KCuH2 [C2/m], (110) surface, 8.3 Å film / HSE06 hybrid DFT / calculated band gap: 2.75 eV
Ru₃ScTi₂ [#123], neutral vacancy on the Sc sublattice, cell size N_atoms = 54 / optB88-vdW (remark: doubtful) / density of states within about 0.4 eV of the Fermi level: 0.454 states/eV per atom
Au₃La₃Mg₂Sn [#38], Ag incorporated on the Mg sublattice, on 1 of 8 sublattice sites / r2SCAN+SOC / density of states within about 0.4 eV of the Fermi level: 0.599 states/eV per atom
YAlCO [R-3m], (11-20) surface, 6.9 Å film / DFT-LDA (remark: doubtful: it includes the strain energy of another functional's geometry) / surface energy: 1.98 J/m2
Rh₂SiTi [#139], (100) surface plane, 7.8-Å-thick slab / HSE06 hybrid DFT (remark: doubtful: it includes the strain energy of another functional's geometry) / surface energy: 2.47 J/m2
TaTi3V6Cu2 [R3m] / SG4 / density of states within about 0.4 eV of the Fermi level: 1.210 states/eV per atom
Pd₄W [#166], (101̄1) surface plane, 9.5-Å-thick slab / DFT (PBEsol) / work function: 4.84 eV
Co₂Ir₃Mo [#2] / vdW-DF-cx / density of states within about 0.4 eV of the Fermi level: 1.113 states/eV per atom / spin polarisation near the Fermi level: -15.59 % / largest spin moment on one atom: 0.866 μB